DFT results

Within BLYP, Pt substituting for Pd (next to 6 Sn and 3 Y) in YPdSn [P31m] (1 in 9) (remark: doubtful: it includes the strain energy of another functional's geometry) is found to have a substitutional energy of -0.44 eV.

the (311) L12 Pd3Fe surface (3.5 Å film) was studied in PBEsol, where its DOS near EF (about ±0.2 eV) equals 0.862 states/eV per atom, its spin polarization near EF equals -44.75 % and its maximum local spin moment equals 3.379 Bohr magnetons.